Computed values

Compound & Symmetry & System & Method & Remark & Surface energy per unit area [J m-2] \\
\hline
Ba2AuCuAs2 & P-6m2 & (11-20) surface, 8.8 Å film & r2SCAN+D3(BJ)-ATM+SOC & doubtful: it includes the strain energy of another functional's geometry & 0.81 \\
Sc4SbTe3 & I4/mmm & (100) surface, 8.7 Å film & r2SCAN+SOC & doubtful: it includes the strain energy of another functional's geometry & 0.42 \\
SnTaSe₂ & P6̄m2 & (112̄0)-oriented surface, 8.5 Å thick film & r2SCAN-L & doubtful: it includes the strain energy of another functional's geometry & 0.78 \\
Tl₄HgS₂ & P1̄ & (1 0 0)-oriented surface, 11.6 Å thick film & HISS+SOC & doubtful: it includes the strain energy of another functional's geometry & 0.15 \\
Ga₈Ni₆Mg & R3̄ & (0001)-oriented surface, 9.6 Å thick film & r²SCAN & - & 1.55 \\
Sr₅N₂S₂ & C2/m & (1 0 0)-oriented surface, 11.3 Å thick film & r2SCAN+D3(BJ)+SOC & doubtful: it includes the strain energy of another functional's geometry & 0.58 \\
TaPtNiCu & I-4m2 & (100) surface, 5.7 Å film & GAM & doubtful: it includes the strain energy of another functional's geometry & 2.44 \\
Cu₄Pd₇Ti & P3̄m1 & (101̄0)-oriented surface, 7.4 Å thick film & EAM (force field) & - & 1.53 \\
Y2NiZn & P4/mmm & (110) surface, 7.2 Å film & HISS & doubtful: it includes the strain energy of another functional's geometry & 1.22 \\
niobium tetratelluride & P4/mcc & (1 0 0)-oriented surface, 13.0 Å thick film & HSE06 & - & 0.13 \\
CsBr3 & Pnma & (010) surface, 13.1 Å film & PBEsol & - & 0.07 \\
Au₄ZrSc₅ & P4/mmm & (1 1 0)-oriented surface, 9.4 Å thick film & HISS & doubtful: it includes the strain energy of another functional's geometry & 1.24 \\